Calculated properties

## ZnF2 (Pbcn), (021) surface
r2SCAN results
surface energy: 0.66 J/m2